Simulation summary

- alpha-quartz silicon dioxide, silicon-site bismuth: hybrid DFT (HSE06) (remark: a further charge may be stable; this method missed its lab check) maximum stable charge state, q_max 1 e
- the reaction Al(CH3)3* → Al(CH3)2* + CH3* on Al/Ni-terminated NiAl(110) precovered with 3.7 (Cp) per nm², 1.64 nm² cell: harmonic transition-state theory on optB88-vdW//rev-vdW-DF2 (remark: the same calculation in rev-vdW-DF2 missed its lab check on clean surfaces' barriers; the barrier may be too high, as the path starts above the reactants' lowest state; the saddle has no imaginary mode on a rigid slab; the saddle is mainly another motion than the bond's breaking; may be too fast, as any rise to the separated fragments isn't counted) log10 γ (reaction probability per gas-phase collision with the surface, no blocking by the layer, 300 °C) -10.9
- the gas-phase reaction cyclo[C(CH2CH3)CH2CH2CH2CH] → cyclo[C(CH2)CH2CH2CH2CH] + CH3: RPBE//PBE0-D3(BJ) reaction enthalpy at 298 K 267.2 kJ/mol
- zincblende carborundum, vacancy on the C sublattice, charge state +2: DFT (r2SCAN) (remark: a lower structure may have been missed; this charge state may not be the stable one) d(vac–Si) for the 4 Si atoms closest to the vacancy 2.01 angstrom
- a-InGaZnO (In:Ga:Zn = 1:1:2), O atom (bonded to 1 Ga and 2 Zn at 1.81 to 1.93 Å), non-defective cell, melt-quench realization 5: r2SCAN with semicore states (remark: such values missed their lab check; a learned potential made the glass) oxygen-17 quadrupolar coupling C_Q 3.64 MHz
- the 180° domain wall on (21-30) in wurtzite GaN, an IDB* with a kink every 2½ cells, whose step moves those kinks, at -1% biaxial strain across the polar axis: r2SCAN+rVV10 (remark: not checked against measurements) domain-wall energy 414 mJ/m², domain-wall migration barrier per unit area 227.1 mJ/m², electric field that suppresses the barrier to collective motion of the entire domain wall at 0 K 28 MV/cm, difference in polarization between the domains on either side of the wall 276.6 μC/cm2
- Ag5 cluster adsorbed on clean MgO(100), most favorable adsorption geometry found, cluster unreacted with the surface: DFT-PBEsol (remark: the same calculation in r2SCAN+rVV10 missed its lab check) energy gain per atom on clustering of isolated adatoms (positive if clustering is favorable) 1.14 eV, binding energy of one atom to the rest of the adsorbed cluster, relative to an isolated adatom (positive if bound) 1.39 eV, formation energy per atom relative to the bulk metal 1.32 eV, binding energy per atom relative to free atoms (positive = bound) 1.77 eV, dissociation energy into adsorbed 3-atom and 2-atom clusters 1.47 eV
- a-InGaZnO (In:Ga:Zn = 2:1:1), In atom (neighbours O at 2.09, 2.10, 2.16, 2.18 and 2.25 Å; nearest metal In at 3.09 Å; 2.19 Å from the defect) at an O vacancy (charge +2; the missing O was bonded to 2 In and 1 Ga; nearest metals In at 2.2 Å, Ga at 2.9 Å, Zn at 3.2 Å, In at 3.4 Å and Ga at 3.8 Å): DFT (r2SCAN) (remark: not checked against measurements; a learned potential made the glass; without the cell's charged background, about 0.2 eV higher per unit of positive charge; with the core hole its sign may differ) In 1s binding energy shift without final-state effects, relative to the In average in the defect-free film 0.55 eV, change in the atom's initial-state In 1s binding energy on introducing the defect 0.45 eV
- gaseous cyclo[C(CH2CH3)CH2CH2CHCHCH]: PBE0-D3(BJ) electric dipole moment 0.80 D, E_HOMO -5.90 eV, computed ΔE_HOMO-LUMO 5.34 eV, zero-point energy, E_ZPE 470.5 kJ/mol, S° at 298 K 365 J/(mol K)
- the asymmetric 56.4° tilt grain boundary about [111], (-5 9 -4)/(-18 7 11) in fcc Ir: r2SCAN + Landauer transport (remark: this method missed its lab check; may depend on the cell's size; may not be converged) ASR (area-specific resistance) 0.618 fΩ m², mean electron reflectivity seen from the (-5 9 -4) grain 55.2 %, mean electron reflectivity seen from the (-18 7 11) grain 55.4 %, specific Landauer conductance (per unit area) 0.8945 ×10¹⁵ S/m²
- the reaction Al(CH3)2* + MoO2Br2* → Al(CH3)2Br* + MoO2Br* on Mo(110): harmonic transition-state theory on optB88-vdW//rev-vdW-DF2 (remark: the same calculation in rev-vdW-DF2 missed its lab check on barriers; only an estimate, as no saddle converged; a reactant or product has no intact minimum) log10 of the forward rate constant in s⁻¹ at 200 °C, per site at unit coverages 8.8, log10 of the forward rate constant in s⁻¹ at 300 °C, per site at unit coverages 9.4, log10 of the forward rate constant in s⁻¹ at 400 °C, per site at unit coverages 9.8
- ZrO2 (space group Pca21), Cr on Zr's site: hybrid DFT (HSE06) (remark: less sure for a partly filled d or f shell; the host's gap may be too narrow; this method missed its lab check) double acceptor level (−/2−) above Ev 4.18 eV, double acceptor level (−/2−) below Ec 1.34 eV